{"compound": "monoclinic Sr3Zn11", "space_group": "C2/m, monoclinic", "system": "neutral interstitial O, 28-atom cell, Sr-rich", "method": "HSE", "remark": "doubtful: it includes the strain energy of another functional's geometry", "E_form [eV]": -3.1}
{"compound": "Zr4InC2S", "space_group": "P-6m2", "system": "neutral C vacancy, 32-atom cell, from the pure elements", "method": "SevenNet-l3i5 (machine-learned potential)", "E_form [eV]": 2.2}
{"compound": "KMnF4", "space_group": "P21/c", "system": "(010) surface, 3.8 Å film", "method": "HSE", "calculated band-gap energy [eV]": 4.7}
{"compound": "tetragonal In2GaTe3", "space_group": "I4/mmm, tetragonal", "method": "MACE-MPA-0 (machine-learned potential)", "remark": "without LO-TO splitting", "ω_max(Γ) [1/cm]": 97}
{"compound": "pyrite iridium dioxide", "system": "Br-for-O substitution, 1 in 16", "method": "r²SCAN", "lattice parameter along the a axis [Å]": 4.981, "average distance from the impurity site to the 3 nearest atoms [Å]": 2.232, "ΔV_atom/V_atom [%]": 6.163}
{"compound": "Ta2Nb", "system": "thin (10-10)-oriented layer, about 12 Å thick ({211} on the underlying cubic axes), with V for the outermost Ta", "method": "GGA-PBEsol", "WF [eV]": 4.0}
{"compound": "GeSi5", "space_group": "P2/c", "system": "(001) surface, 4.1 Å film, hydrogen-capped", "method": "HSE", "ionization potential (IP) [eV]": 6.2}
{"compound": "LaBiTe", "space_group": "Pnma", "method": "r2SCAN+SOC", "calculated direct gap Eg,dir [eV]": 0.504}
{"compound": "tetragonal Ba2CuZnO4", "space_group": "P4/mmm, tetragonal", "system": "neutral interstitial H, 32-atom cell, from the pure elements", "method": "SevenNet-l3i5 (machine-learned potential)", "E_form [eV]": 0.7}
{"compound": "(010)-oriented orthorhombic Cd4HgS4Se surface", "space_group": "Imm2, orthorhombic", "system": "6.3 Å film", "method": "PBEsol+D3(BJ)", "remark": "doubtful: it includes the strain energy of another functional's geometry", "γ_surf [J/m^2]": 0.7}
{"compound": "t-lanthanum vanadate", "system": "Sc-for-vanadium substitution, 1 in 6", "method": "PBEsol+U", "remark": "doubtful: the moment doesn't fit the electron count, so bands are partly filled on this k-mesh", "cell spin magnetic moment [Bohr magnetons]": 1.392, "highest spin magnetic moment among all atomic sites [Bohr magnetons]": 0.288}
{"compound": "tetragonal Sc4SiS3", "space_group": "I4/mmm, tetragonal", "system": "Te-for-S substitution (site 1 of 2), 1 in 12", "method": "DFT-LDA", "density of states N(E) averaged over approximately EF ± 0.4 eV [states/eV per atom]": 0.395}
{"compound": "tetragonal TaFe2Pt", "space_group": "I-4m2, tetragonal", "method": "HSE", "density of states N(E) averaged over approximately EF ± 0.2 eV [states/eV per atom]": 0.355, "spin polarisation of the electronic states near the Fermi level [%]": -35.30, "highest spin magnetic moment among all atomic sites [Bohr magnetons]": 2.941}
{"compound": "triclinic H3CdSI3", "space_group": "P1, triclinic", "method": "rVV10", "lowest Γ-point phonon frequency excluding acoustic modes (imaginary reported as negative) [1/cm]": 25.66}
{"compound": "orthorhombic TiMn7In", "space_group": "Imm2, orthorhombic", "method": "BEEF-vdW", "remark": "doubtful: it includes the strain energy of another functional's geometry", "formation energy [eV atom⁻¹]": 0.1}
{"compound": "monoclinic TlHfS2F", "space_group": "P21/m, monoclinic", "system": "neutral Hf vacancy defect, 30-atom cell, from the pure elements", "method": "r²SCAN", "E_form [eV]": 9.8}